With DFT (PBE), we obtain for W2MoSi6 [C222] (+0.5% biaxial strain in the (001) plane) a mean atomic volume of 13.7 Å^3/atom.
Calculations on CSi3 [P3m1] with SevenNet-0 (machine-learned potential) (remark: doubtful: it relaxed to a cell whose proportions differ from the given one's by over 8%) yield a mean atomic volume of 14.3 Å^3/atom.